[GGA-PBEsol] Na2GeS3 in P2_1/c, substitutional Ga impurity at the Ge site, dopant: Ga, 12.5% (remark: doubtful: the moment doesn't fit the electron count, so bands are partly filled on this k-mesh): net spin moment of the cell = 0.747 μB, largest spin moment on one atom = 0.152 μB
[TASK] BaPbHf2O6 in Imm2, substitutional N impurity at the O site (site 1 of 3), substitution level 1/18: net spin moment of the cell = 0.998 μB, largest spin moment on one atom = 0.552 μB
[r²SCAN] Cu2InBS4 in I-4, P substituting for S, 1 in 20: net spin moment of the cell = 1 μB, largest spin moment on one atom = 0.171 μB
[r2SCAN+rVV10] CoI3 in C2/m, neutral Co vacancy, 32-atom host supercell (remark: doubtful): net spin moment of the cell = 0.013 μB, largest spin moment on one atom = 0.141 μB
[GGA-PBEsol] chalcopyrite copper gallium diselenide, substitutional Ni impurity at the Ga site, substitution level 1/10 (remark: doubtful: the moment doesn't fit the electron count, so bands are partly filled on this k-mesh): net spin moment of the cell = 2.15 μB, largest spin moment on one atom = 0.940 μB
[r²SCAN] NiBF5 in C2/c: net spin moment of the cell = 8 μB, largest spin moment on one atom = 1.767 μB
[r²SCAN] GaB4P4Sb in I-4, neutral P vacancy, 30-atom cell: net spin moment of the cell = 0.926 μB, largest spin moment on one atom = 0.290 μB
[r²SCAN] zinc silicate-II, substitutional Mo impurity at the Si site, substitution level 1/6: net spin moment of the cell = 2 μB
[optB86b-vdW] GaAl3B2P6 in C2, substitutional Si impurity at the P site (next to 2 Al and 2 B), substitution level 1/18 (remark: doubtful: the moment doesn't fit the electron count, so bands are partly filled on this k-mesh): net spin moment of the cell = 0.900 μB, largest spin moment on one atom = 0.125 μB
[r2SCAN+D3(BJ)] stannite copper cadmium germanium selenide, substitutional Rh impurity at the Cd site, substitution level 1/5 (remark: doubtful: the moment doesn't fit the electron count, so bands are partly filled on this k-mesh): net spin moment of the cell = 0.851 μB, largest spin moment on one atom = 0.374 μB
[SCAN+rVV10] ScCo in Pm-3m, Hf substituting for Sc, 1 in 16 (remark: doubtful: the moment doesn't fit the electron count, so bands are partly filled on this k-mesh): net spin moment of the cell = 6.783 μB, largest spin moment on one atom = 1.141 μB
[r²SCAN] HfMn in Fd-3m, substitutional Y impurity at the Hf site, substitution level 1/12 (remark: doubtful: the cells may be in different spin or electronic states, so their differences needn't come from the stated change): net spin moment of the cell = 4.913 μB
[r²SCAN] wolframite-type NiMoO4 in P2/c, Cu substituting for Mo, 1 in 4 (remark: not the ground state; doubtful: the moment doesn't fit the electron count, so bands are partly filled on this k-mesh): net spin moment of the cell = 5.519 μB, largest spin moment on one atom = 1.300 μB
[r²SCAN] AgCu2BiF8 in I422, neutral F vacancy, 24-atom host supercell: net spin moment of the cell = 3 μB, largest spin moment on one atom = 0.735 μB
[HSE] Fe2Zn2OTe3 in P222_1, neutral O vacancy, 32-atom host supercell: net spin moment of the cell = 0.003 μB, largest spin moment on one atom = 3.316 μB
[r2SCAN+D4] NaLiCO3 in P-62m, N substituting for O (5-fold site), 1 in 18: net spin moment of the cell = 1 μB, largest spin moment on one atom = 0.436 μB
[r²SCAN] melilite-type Ba2CoSi2O7, substitutional Sr impurity at the Ba site, dopant: Sr, 12.5%: net spin moment of the cell = 12 μB, largest spin moment on one atom = 2.566 μB
[MS1] K2Li2RhO4 in C2/m, substitutional Na impurity at the Li site, dopant: Na, 25%: net spin moment of the cell = 2 μB, largest spin moment on one atom = 0.620 μB
[DD-RSH-CAM] Ba2VN3 in Cmcm, neutral Ba vacancy, 36-atom host supercell: net spin moment of the cell = 2 μB, largest spin moment on one atom = 0.441 μB
[GGA-PBEsol] palmierite-type strontium orthovanadate, substitutional Cu impurity at the vanadium site, substitution level 1/4 (remark: doubtful: the moment doesn't fit the electron count, so bands are partly filled on this k-mesh): net spin moment of the cell = 1.875 μB, largest spin moment on one atom = 0.600 μB
[HSE] Sc4In3AlN8 in Pmm2, substitutional C impurity at the N site (site 3 of 6), substitution level 1/16 (remark: doubtful): net spin moment of the cell = 0.000 μB, largest spin moment on one atom = 0.000 μB
[GGA-PBEsol] Al2SSe2 in I4_1md, substitutional Cl impurity at the S site, substitution level 1/6 (remark: doubtful): net spin moment of the cell = 0.111 μB, largest spin moment on one atom = 0.015 μB
[DFT-LDA] beta-molybdenum disilicide, substitutional Fe impurity at the Mo site, substitution level 1/9: net spin moment of the cell = 1.938 μB, largest spin moment on one atom = 1.427 μB
[r²SCAN] scheelite-type lutetium orthovanadate in I4_1/a, substitutional Ca impurity at the Lu site, substitution level 1/4: net spin moment of the cell = 1 μB, largest spin moment on one atom = 0.115 μB